{"formula": "ordinary Si-Si bond with an additional fluorine atom close to the interface between SiO2 and Si0.75Ge0.25(001) coherently strained to Si", "case": "distance from interface 1 into the Si0.75Ge0.25: 1.5 Å", "xc": "TASK", "remark": "one site in one model; shallow levels aren't counted; the passivant doesn't stay bonded at the defect; the defect moves or rebonds away from this site; its depth differs with its charge", "equilibrium trap charge state with the Fermi level at Ev of Si0.75Ge0.25 [e]": 0.00, "stable charge state for the Fermi level at the Si0.75Ge0.25 conduction band minimum [e]": -1}
{"formula": "interstitial hydrogen near the interface of a HfO2/SiO2 stack on Si0.75Ge0.25(001) strained to the Si lattice", "case": "0.1 Å into the Si0.75Ge0.25 from interface 1, the upper (001) face of Si0.75Ge0.25 against SiO2, bonded to 1 Ge + 1 Si at charge +1, bonded to 1 Si at charge -1", "xc": "r2SCAN meta-GGA", "remark": "one site in one model; shallow levels aren't counted", "equilibrium trap charge state with the Fermi level at Ev of Si0.75Ge0.25 [e]": 1, "stable charge state for the Fermi level at the Si0.75Ge0.25 conduction band minimum [e]": -1}
{"formula": "Pt on Si's site near the interface of pseudomorphic Si0.75Ge0.25 on Si(001)", "case": "depth 1.9 Å in Si (interface 1), site coordinated by 4 Si", "xc": "HISS", "remark": "one site in one model; shallow levels aren't counted", "equilibrium trap charge state with the Fermi level at Ev of Si0.75Ge0.25 [e]": 1, "stable charge state for the Fermi level at the Si0.75Ge0.25 conduction band minimum [e]": -1}